DFT results

crystal  case  theory  remark  result
amorphous SiO2 with 1.4 free OH per nm²  etch step (*O)3Si(OH) + HF(g) → (*O)2SiF(OH) + *OH (HF breaking the Si-O back bond), at the Si that starts bonded to O at 1.62, O at 1.63, O at 1.65 and O at 1.66 Å, whose 1.66 Å bond breaks, 1.45 nm² cell  r2SCAN+rVV10  one patch of a glass that a learned potential made; one site of one small amorphous model; the surface is metastable, as it has a lower form; charges from the smooth valence density  partial charge (Bader) on the reacting silicon at the transition state 3.22 e; partial charge (Bader) on the reacting oxygen at the transition state -1.54 e; partial charge (Bader) on the reacting fluorine at the transition state -0.80 e; partial charge (Bader) on the reacting hydrogen at the transition state 0.70 e
amorphous Si3N4 with 4.3 NH2 and 4.3 NH per nm²  reaction MoO2Br2 → MoO2Br2* (in which the surface's Si-N bond parts) at a full inhibitor layer of acetic acid (bound by AcOH + NH2* → C2H3O2* + NH3; 4.3 per nm²), less one molecule per cell,, 1.16 nm² cell  r2SCAN+rVV10  one patch of a glass that a learned potential made; the slab has a lower form  Bader net atomic charge of the reacting Si at the saddle point 3.20 e; Bader net atomic charge of the reacting N at the saddle point -1.72 e; Bader net atomic charge of the reacting Mo at the saddle point 2.40 e; Bader net atomic charge of the reacting O at the saddle point -1.17 e